1. SnGe11 in R3, neutral Ge-on-Sn antisite, 48-atom supercell: r²SCAN average DOS within approximately ±0.4 eV of the Fermi level 0.037 states/eV per atom
2. Ca2YPt9 in C2/m, Sr substituting for Ca, 1 in 6: r²SCAN lattice constant a 9.277 Å, lattice parameter b 5.356 Å, unit cell dimension c 9.413 Å, mean dopant-site bond length (CN = 16) 3.253 Å, relative change in mean atomic volume 0.590 %
3. TlSe-type GaInTe2, Ni substitutional on Ga, site fraction 1/8: HSE largest on-site spin moment 1.386 Bohr magnetons
4. Nb3MoCN2 in Immm, (100) surface, 4.4 Å film: r²SCAN average nearest-neighbor distance 2.141 Å, height difference between the highest and lowest nuclei in the film 2.696 Å, minimum distance between any two atoms 2.102 Å
5. Bi2AcLi2Rb(11-20) slab in P-3m1, t_film = 9.8 Å: HSE calculated bandgap energy 1.1 eV
6. ZnBeTe2(110) slab in I-42d, t_film = 10.3 Å: vdW-DF-cx (remark: doubtful: it includes the strain energy of another functional's geometry) γ_surf 0.5 J/m²
7. Ti2K2O5(010) slab in C2/m, t_film = 7.5 Å: HSE calculated direct gap Eg,dir 5.326 eV
8. Al6CuRu in P2/m: HSE average DOS within approximately ±0.4 eV of the Fermi level 0.310 states/eV per atom
9. Be7FeCu8 in I4/mmm, close pair: HISS average DOS within approximately ±0.4 eV of the Fermi level 0.212 states/eV per atom, spin polarization near the Fermi level -8.16 %, total magnetization of the cell 6.106 Bohr magnetons, largest on-site spin moment 3.156 Bohr magnetons
10. FeMn4Ge3 in P-31m, neutral Ge vacancy, 32-atom supercell: HSEsol average DOS within approximately ±0.4 eV of the Fermi level 0.316 states/eV per atom, spin polarization near the Fermi level -25.78 %, total magnetization of the cell 68 Bohr magnetons, largest on-site spin moment 4.060 Bohr magnetons
11. Rh5Ti4Sc in P4/mmm: HSE calculated bandgap energy 0.0 eV
12. Cr3Si-type AlNb3: optB88-vdW average DOS within approximately ±0.4 eV of the Fermi level 1.297 states/eV per atom